First-principles data

r²SCAN+rVV10 predicts that Rb3OCl (space group Pnma) (no spin) has a cell volume per atom of 28.5 A^3/atom.
r²SCAN+rVV10 gives Cs3RbPtTe (space group Pmc21, orthorhombic) a cell volume per atom of 43.2 A^3/atom.
the study of doping limits (r²SCAN, against HSE06's band edges) predicts that Mg3RuO4 (space group I-43m, cubic) has a p-type doping limit above the VBM of -0.71 eV and an n-type dopability limit below the conduction-band minimum (CBM) of 4.82 eV.
hybrid DFT (HSE06) predicts that MgB2N2 (space group R-3m, rhombohedral) has a calculated direct band gap of 5.58 eV.
DFT (r2SCAN) gives the (10-2) face of Y9Co8Ga2Al5 (space group Pm, monoclinic) a γ_surf of 1.17 J m-2.
DFT (r2SCAN) predicts that Fe6Ni7Al14 (space group R-3, rhombohedral) has a largest site-resolved magnetic moment of 1.34 μ_B, a net magnetization of 0.00 T, an absolute spin polarisation at the Fermi level of 0.00 % and an energetic preference for ferromagnetism over the lowest-lying alternative ordering of -40 meV per magnetic atom.
DFT (r2SCAN) gives LaMgBePN4 (space group P31, trigonal) a net magnetic moment μ of 0.00 Bohr magnetons per atom.
DFT (r2SCAN) predicts that YAlO3 (space group R-3c, rhombohedral) has a ρ of 5.39 g cm⁻³ and a formation energy with respect to competing phases of 27 meV atom⁻¹. In experiments on YAlO3 (perovskite, Pnma), the density is 5.37 g/cm³ (single crystal).